r²SCAN + dilute-defect thermodynamics run on WSi2 (I4/mmm, no. 139), off-stoichiometric, +0.2 at.% Si (remark: this method missed its lab check on diffusion in compounds; a lower path may exist; may not be converged with the cell's size) finished: Ea = E_f + Em for diffusion in the ab plane mediated by Si antisite-vacancy pairs at 300 °C, effective value = 5.46 eV, Q_eff (E_f + Em) for diffusion via W interstitials, ⊥ c, 300 °C = 13.43 eV